{"formula": "MoO₂I* → MoOI* + O* on Mo(110) with 6.2 × 10¹⁴ O atoms/cm² present beforehand", "case": "1.12 nm² cell", "xc": "rev-vdW-DF2", "remark": "the layer rearranges into a higher form than its reference, and a lower one may exist", "d(Mo–O) at the transition state for the bond being cleaved [Å]": 2.90, "transition-state imaginary-mode wavenumber with immobile slab atoms, sign dropped [1/cm]": 28, "q_ads(TS), net Bader charge [e]": -1.66, "zero-point energy correction to the forward activation energy [eV]": -0.01}
{"formula": "adsorbed NH₃ on the Ru/Si-terminated (110) surface of CsCl-type RuSi", "xc": "optB88-vdW//rev-vdW-DF2", "remark": "the same calculation in rev-vdW-DF2 missed its lab check", "ΔE_ads (negative for stable adsorption) [eV]": -0.96}
{"formula": "amorphous SiN:H containing 20 at.% hydrogen (modeled as Si₄₄N₆₂H₂₆)", "case": "reaction Si-N + CH3OH → Si-OCH3 + H-N of one molecule with one Si-N bond, at one 1.79 Å bond picked for a low transition state, with the attacked Si bonded to 1 H and 3 N, and the leaving N to 1 H and 2 Si at angles of 119° and 126° to the bond, in the product", "xc": "r2SCAN+rVV10", "remark": "the glass is a bond-switching model", "Bader effective charge of the Si being attacked [e]": 3.04, "QTAIM charge of the leaving N atom [e]": -1.69, "QTAIM charge of the molecule's O atom [e]": -1.40, "Bader effective charge of the H atom that undergoes transfer [e]": 0.49}
{"formula": "amorphous Ga₂O₃", "case": "O atom (bonded to 3 Ga at 1.84 to 2.00 Å), defect-free, quenched sample 4", "xc": "r²SCAN", "remark": "such values missed their lab check; a learned potential made the glass", "C_Q (e²qQ/h) of ¹⁷O [MHz]": 5.44, "EFG tensor asymmetry": 0.64}
{"formula": "diamond (C)", "case": "B_C–V_C center, charge 0, spin 1/2, about Cs symmetry, nucleus: B with 3 C at 1.55 Å, part of the defect, 2.69 Å from the atom with the most spin", "xc": "r2SCAN on HSE06 geometries", "remark": "may be spin-contaminated; in a test radical the isotropic part was over 25% off the all-electron value", "isotropic ¹¹B hyperfine coupling constant [MHz]": -5.44, "A_dip(¹¹B) (A∥ = A_iso + 2A_dip) [MHz]": -1.17}
{"formula": "gaseous bis(acetylacetonato)tin (Sn(acac)2)", "case": "C atom (bonded to O and 2 C; one of 4 alike), isolated molecule", "xc": "RPBE ΔSCF on r2SCAN+rVV10 geometries", "C 1s binding energy (referenced to the vacuum level, calibrated to one measured line) [eV]": 292.02, "C 1s binding energy shift relative to C bonded to 4 H in gas-phase CH₄ [eV]": 1.18}
{"formula": "amorphous In₂O₃", "case": "H atom (of a hydroxyl; nearest O at 0.978 and 2.22 Å; its O has In at 2.27 Å (which has 6 O), In at 2.33 Å (6 O)) at interstitial H (charge +1; as a hydroxyl; nearest metals In at 2.6 Å, In at 2.8 Å, In at 2.9 Å, In at 3.2 Å and In at 3.3 Å)", "xc": "r²SCAN", "remark": "such values missed their lab check, which had only other elements; a learned potential made the glass", "²H QCC (C_Q) [MHz]": 0.266, "EFG tensor asymmetry": 0.04}
{"formula": "the gas-phase dissociation AlCl(PH3)⁺ → AlCl + PH3⁺", "xc": "ωB97M-V//ωB97X-D3(BJ)", "remark": "not checked against measurements", "fragmentation energy at 0 K [eV]": 2.20}
{"formula": "3C-SiC", "case": "Li_C, charge +3, Li relaxed off the site, like an interstitial beside a vacancy", "xc": "r²SCAN", "interatomic distance between Li and the 7th nearest of the silicon atoms neighboring it or its starting position [Å]": 3.76, "stretching constant k(Li–Si) for the 7th nearest Si among atoms neighboring Li or its starting site [eV/Å²]": 0.0}
{"formula": "the gas-phase ion-pair formation e⁻ + WOF4(OMe2) → WF4(OMe2)⁺ + O⁻ + e⁻", "xc": "B2GP-PLYP-D3(BJ)//ωB97X-D3(BJ)", "remark": "not checked against measurements", "reaction threshold energy from thermochemistry at 0 K [eV]": 13.38}
{"formula": "amorphous TiO2 with 4.1 OH per nm²", "case": "reaction C4H9S* + H2 → BuSH + H* at a full inhibitor layer of butanethiol (bound by BuSH + OH* → C4H9S* + H2O; 2.7 per nm²), 1.46 nm² cell", "xc": "HSE06-D3(BJ)//r2SCAN+rVV10", "remark": "r2SCAN+rVV10 missed its lab check on layers' densities and losses; one patch of a glass that a learned potential made", "activation barrier relative to the adsorbed state [eV]": 0.93, "saddle-point energy relative to the isolated reactants [eV]": 0.81, "reaction energy with the products still adsorbed, referenced to the separated reactants [eV]": 0.61, "reaction energy from the separated reactants to the separated products [eV]": 1.81, "reaction energy for desorption of the gaseous product [eV]": 1.21}
{"formula": "gaseous Mg(OMe)2", "case": "name: dimethoxomagnesium", "xc": "binary-encounter-Bethe (BEB) theory on Hartree-Fock orbitals with an ωB97M-V threshold", "remark": "not checked against measurements", "electron-impact total ionization cross section (TICS) at 70 eV [Å²]": 11.7, "electron-impact total ionization cross section (TICS) at 100 eV [Å²]": 11.6, "electron-impact total ionization cross section (TICS) at 200 eV [Å²]": 9.36, "electron-impact total ionization cross section (TICS) at 500 eV [Å²]": 5.58, "electron-impact total ionization cross section (TICS) at 1000 eV [Å²]": 3.40}
{"formula": "Ta", "sg": "Im3̄m", "case": "silicon diffusing interstitially", "xc": "r²SCAN", "Bader atomic charge of silicon in the transition-state configuration [e]": -1.10, "μ(Si) at the transition state [μ_B]": 0.0, "transition-state relaxation volume [Å3]": 21.3, "d_min(Si-Ta) at the TS [Å]": 2.31}
{"formula": "gas-phase dissociative electron attachment e⁻ + Me2NNH2 → CH3NNH2 + CH3⁻", "case": "parent molecule: 1,1-dimethylhydrazine", "xc": "PBE0-D3(BJ)//ωB97X-D3(BJ)", "remark": "not checked against measurements", "reaction threshold energy from thermochemistry at 0 K [eV]": 2.62}
{"formula": "amorphous InGaZnO4 of low density (4.75 g/cm³)", "case": "O atom (bonded to 3 In and 1 Ga; 2.87 Å from the defect) at interstitial H (charge +1; as a hydroxyl; nearest metals Zn at 2.5 Å, In at 2.6 Å, Zn at 2.6 Å, In at 2.8 Å and In at 3.0 Å)", "xc": "LAK on r2SCAN geometries", "remark": "such values missed their lab check; a learned potential made the glass; the sign means little, as η is near 1", "C_Q (e²qQ/h) of ¹⁷O [MHz]": 2.00}
{"formula": "cubic Y₂O₃", "case": "V_Y, charge +2, spin 3/2, on the Y site with 6 O at a mean 2.28 Å, about C2 symmetry, nucleus: Y with 6 O at 2.23 to 2.32 Å, 2.28 Å from the atom with the most spin, mean of 2 alike", "xc": "HSE", "remark": "the state is in doubt; the ground state is unsure; the isotropic part lacks core polarization", "⁸⁹Y principal hyperfine coupling constant (smallest in magnitude) [MHz]": 1.03, "⁸⁹Y principal hyperfine coupling constant (intermediate in magnitude) [MHz]": 1.95, "largest-magnitude principal value of the ⁸⁹Y hyperfine tensor [MHz]": 2.04}
{"formula": "ideal flat Ca-terminated CaSi(010) surface in the CrB-type phase, free of adsorbates", "case": "cut with its top layer 0.75 Å above the next (Si) layer, primitive surface cell", "xc": "LAK + Boltzmann transport", "remark": "the same calculation in r2SCAN missed its lab check on pure metals", "diffuse scattering fraction 1 - p (0 for specular scattering)": 0.030, "(ρ_film − ρ_0)·t/2 for a thick film with two identical surfaces, averaged over current directions [μΩ cm nm]": 1.08, "resistivity size-effect coefficient per surface, Δρ × t, thick-film limit, transport along [001] [μΩ cm nm]": 1.04, "resistivity size-effect coefficient per surface, Δρ × t, thick-film limit, transport along [100] [μΩ cm nm]": 1.12, "diffuse scattering fraction 1 - p before relaxation (0 for specular scattering)": 0.030, "(ρ_film − ρ_0)·t/2 for a thick film with two identical, totally diffuse surfaces [μΩ cm nm]": 35.92}
{"formula": "amorphous oxide with a metal composition of In:Ga:Zn = 4:1:1", "case": "In atom (bonded to 6 O; 3.96 Å from the defect) at an O vacancy (charge 0; the missing O was bonded to 3 In and 1 Zn; nearest metals In at 1.9 Å, In at 2.0 Å, In at 2.4 Å, Zn at 2.7 Å and Ga at 3.6 Å)", "xc": "LAK on r2SCAN geometries", "remark": "such values missed their lab check, which had only other elements; a learned potential made the glass; it may ionize in a larger cell", "nuclear quadrupole interaction constant C_Q(¹¹⁵In) [MHz]": -200}
{"formula": "bare TiN(100) substrate compared with an amorphous Si₃N₄ substrate exposing 4.3 NH₂ and 4.3 NH sites per nm²", "case": "initial uptake of RuO4 after the inhibitor pyridine (100 Pa; a layer with a one-molecule gap in each cell wherever it stays), precursor at 10 Pa", "xc": "transition-state theory on rev-vdW-DF2//r2SCAN+rVV10 (no better than guessing on published processes)", "remark": "this method missed its lab check on sticking probabilities; first steps on ideal surfaces, not a film's selectivity; one patch of a glass that a learned potential made; the slab has a lower form; this approach missed its lab check on selectivity; uptake on TiN(100) may be too high", "log₁₀(r(TiN(100))/r(Si₃N₄)), T = 150 °C": 9.5, "log₁₀(r(TiN(100))/r(Si₃N₄)), T = 250 °C": 9.0}
{"formula": "gas-phase ion-pair process e⁻ + RuCl₂(OH) → RuCl₂⁺ + OH⁻ + e⁻", "xc": "ωB97M-V//ωB97X-D3(BJ)", "remark": "not checked against measurements; a ground state's spin is unsure", "reaction threshold energy from thermochemistry at 0 K [eV]": 10.47}
{"formula": "gas-phase reaction between MoO₂F₂ and H₂ yielding the addition product Mo(OH)₂F₂", "xc": "r2SCAN-D4//ωB97X-D3(BJ)", "remark": "not checked against measurements", "Δ‡H at 298 K (singlet PES, referenced to separated reactants) [kJ mol⁻¹]": 189.5}
{"formula": "the reaction SiF* + H* → HF* + Si* on Si-terminated C49-TiSi2(021) (axes a < c < b)", "xc": "r2SCAN+rVV10//rev-vdW-DF2", "remark": "not checked against measurements", "reaction energy at infinite separation of the adsorbed species [eV]": 1.92}
{"formula": "oxygen vacancy (V_O) close to the interface between amorphous Al₂O₃ and amorphous InGaZnO₄", "case": "0.2 Å into the amorphous InGaZnO4 from interface 1, at a site bonded to 1 Al + 1 Ga + 1 Zn", "xc": "HSE", "remark": "one site in one model", "total spin moment in charge state +2 [μ_B]": 0.00, "shortest Ga-Al distance across the vacancy in charge state +2 [Å]": 3.28}
{"formula": "the reactant complex of the gas-phase reaction Si(CH3)3(OCH3) + Si(NH2)(OSiH3)3 → Si(CH3)3(NH2) + Si(OCH3)(OSiH3)3", "case": "singlet; second reactant: a molecular model of an amino group on oxide; surface modeled: silicon oxynitride", "xc": "PW6B95-D3(BJ)//ωB97X-D3(BJ)", "remark": "not checked against measurements", "ΔH(298 K) relative to separated reactants [kJ mol⁻¹]": -32.5}
{"formula": "hydroxylated monoclinic ZrO2(-111), with 4.5 bridging OH per nm²", "case": "bis(ethylcyclopentadienyl)ruthenium adsorbed, 1.33 nm² cell", "xc": "ωB97M-V//r2SCAN+rVV10", "remark": "not checked against measurements", "E_ads of the molecule (negative = bound) [eV]": -1.19}
{"formula": "removal of one hydrogen atom from an isolated RhHF₂ molecule to leave RhF₂", "xc": "r2SCAN-D4//ωB97X-D3(BJ)", "remark": "not checked against measurements", "bond dissociation energy (BDE) at 0 K [eV]": 2.40}
{"formula": "Si(100)-(2×1)-H phase with all dimers doubly occupied as H–Si–Si–H", "case": "band of the bend of CH bonded to two C and Ru (the 2nd highest in wavenumber of 6 such; one mode per cell) at the reacting site after the step Si-H* + RuCp2 → Si-Ru(C5H5)* + CpH, 1.2 nm² cell", "xc": "r2SCAN+rVV10", "remark": "not checked against measurements; this method's intensities are noisy on Si and Ge, and weak ones by twofold or more; the product may have lower forms", "infrared band strength per cell for out-of-plane polarisation [km/mol]": 0.1}
{"formula": "aqueous oxidation of the Si-Sb bond of SiH2(OH)-SbH2 (a cluster model of antimony-doped silicon) by HO2⁻", "case": "3 further explicit waters, etchant at 1 mol/L, multistep oxidation", "xc": "ωB97M-V/SMD//B3LYP-D4", "remark": "this method missed its lab check", "ΔG‡ at 25 °C (maximum rise in G from the reactants or any prior minimum) [kJ mol⁻¹]": 32.3, "log10 of the Eyring rate constant per bond (s⁻¹) at 25 °C and 1 M etchant": 7.1, "decimal logarithm of the second-order Eyring rate coefficient per bond in dm³ mol⁻¹ s⁻¹ at 25 °C and infinite dilution": 8.9}
{"formula": "amorphous In-Zn-O with In:Zn = 5:1", "case": "In atom (neighbours O at 2.03, 2.15, 2.16, 2.31 and 2.36 Å; H at 1.82 Å; nearest metal Zn at 2.98 Å; 1.82 Å from the defect) at interstitial H (charge -1; as H on metal; nearest metals In at 1.8 Å, In at 2.6 Å, In at 2.7 Å, In at 3.0 Å and In at 3.1 Å)", "xc": "r²SCAN", "remark": "such values missed their lab check, which had only other elements; a learned potential made the glass; usually not the lowest form at this charge", "nuclear quadrupole interaction constant C_Q(¹¹⁵In) [MHz]": 217, "EFG tensor asymmetry": 0.61}
{"formula": "wurtzite AlN with Gd on 33.3% of the cation sites", "case": "(0001) film at -3% biaxial strain, one quasi-random Al32Gd16N48 cell, lowest unconstrained path found for polarization reversal in 48 formula units", "xc": "HSE06 on r2SCAN+rVV10 geometries", "remark": "4f levels left out", "calculated bandgap (at the transition state) [eV]": 3.68}
{"formula": "single gas-phase pair of neutral H and As atoms", "case": "lowest electronic state found, positive if the As end is positive", "xc": "scalar-relativistic r2SCAN", "permanent dipole moment (PDM) at R = 0.25 Å [D]": -0.45, "permanent dipole moment (PDM) at R = 0.3 Å [D]": -0.52, "permanent dipole moment (PDM) at R = 0.35 Å [D]": -0.61, "permanent dipole moment (PDM) at R = 0.4 Å [D]": -0.72, "permanent dipole moment (PDM) at R = 0.45 Å [D]": -0.84, "permanent dipole moment (PDM) at R = 0.5 Å [D]": -0.97}
{"formula": "RuAl", "sg": "Pm-3m", "case": "in biaxial tension in (110), equal strains in the plane, free along its normal", "xc": "r²SCAN", "remark": "run without spin, though a magnetic state lies lower at the highest stress", "volumetric strain under a biaxial strain of 0.8% [%]": 1.0, "volumetric strain under a biaxial strain of 2% [%]": 2.6, "volumetric strain under a biaxial strain of 4% [%]": 5.2, "volumetric strain under a biaxial strain of 6% [%]": 7.7}